Calculations on monoclinic Li3NpGe2Se6 [C2/m, #12] with r2SCAN meta-GGA yield a closest Li–Se contact distance of 2.73 Å, a closest Ge–Se contact distance of 2.76 Å and a closest Np–Se contact distance of 2.80 Å.
With r2SCAN meta-GGA, we obtain for orthorhombic Lu2GaSbO7 [Imma, #74] an O 2p orbital occupancy per atom of 5.0 and a centre of gravity of the occupied O 2p states with respect to the top of the valence band of -2.80 eV.
With r2SCAN meta-GGA, we obtain for Mo2N [R-3m] a formation enthalpy of -0.3 eV/atom. When Mo2N (phase not stated) is measured, the formation enthalpy is -19.5 kcal/mol (298.15 K, combustion calorimetry).
With r2SCAN meta-GGA, we obtain for monoclinic Au2Zn4Ga [C2/m, #12] a N(E_F) of 0.24 per eV per atom.
With r²SCAN+U, we obtain for monoclinic Mg2FeSbO6 [P21/m, #11] a b-axis hole mass m_h,b of 2.9 m0, a [101] hole mass of 16 m0 and a [10−1] hole mass of 30 m0.
Calculations on trigonal CsFe3(SeO3)2F6 [P-3m1, #164] with r²SCAN+U yield an effective density of states in the valence band at 300 K of 8.6e+19 cm^-3, a spacing between the uppermost valence band and the next one of like spin of 0.01 eV and a depth of the opposite-spin valence-band top below the VBM of 0.18 eV.
Calculations on monoclinic Ba2Ca(VO)2(PO4)4 [Pc, #7] with r2SCAN meta-GGA yield an average volume per atom of 13 Å^3/atom.
Calculations on tetragonal ScPt9In2 [P4/mmm, #123] with r2SCAN meta-GGA yield a plasma frequency ω_p of 3.94 eV, an rms electron group velocity at E_F of 3.56 ×10⁵ m/s, a resistivity–mean free path product (ρλ) of 12.4 ×10⁻¹⁶ Ω m², a minimum plasma energy ħω_p of 3.47 eV, an ω_p,max of 4.15 eV and a product of bulk resistivity and mean free path (ρ_0λ) along the optimal axis of 11.2 ×10⁻¹⁶ Ω m².
With r2SCAN meta-GGA, we obtain for tetragonal ScMg2ZrCu2Au2 [P-4m2, #115] a C11 of 173 GPa, a C12 of 54.9 GPa, a C13 of 90.6 GPa, a C33 of 138 GPa, a C44 of 51.5 GPa and a C66 of 21.5 GPa.
Calculations on monoclinic La5GeS5 [C2/m, #12] with r²SCAN+rVV10 yield an optical reflectivity R at 450 nm of 21 %, an optical reflectivity R at 550 nm of 19 %, an optical reflectivity R at 633 nm of 20 % and an optical reflectivity R at 650 nm of 21 %.
With r²SCAN+rVV10, we obtain for RbLuGeSe3 [P21/m] a mean atoms-in-molecules (AIM) basin volume for Rb of 28.0 Å³, a mean atoms-in-molecules (AIM) basin volume for Lu of 14.3 Å³, a mean atoms-in-molecules (AIM) basin volume for Ge of 19.2 Å³ and a mean atoms-in-molecules (AIM) basin volume for Se of 36.4 Å³.
Calculations on orthorhombic SrPd2Al3 [Cmcm, #63] with r2SCAN meta-GGA yield a 400–700 nm absorption cross section per volume of a sphere in water in the small-particle limit of 20 μm²/μm³ and a 700–1350 nm absorption cross section per volume of a sphere in water in the small-particle limit of 7.5 μm²/μm³.
With r²SCAN+rVV10, we obtain for Sr2IrCu [R3m] a bulk modulus of 32 GPa.
With r2SCAN meta-GGA, we obtain for LaNiCuAl2 [P4/nmm] a quadrupole asymmetry parameter for copper of 0.00, an abs(C_Q) for Cu of 3.54 MHz and a Cu NQR frequency ν_NQR (highest line) of 1.77 MHz.
With r2SCAN meta-GGA, we obtain for tetragonal HfZr3Ag2 [P4mm, #99] an ε_2 at 3 eV excluding the intraband (Drude) term of 15 and an ε_2 at 5 eV excluding the intraband (Drude) term of 7.0.
Calculations on monoclinic AgInSn [Cm, #8] with r2SCAN meta-GGA yield a formation enthalpy of 0.0 eV/atom.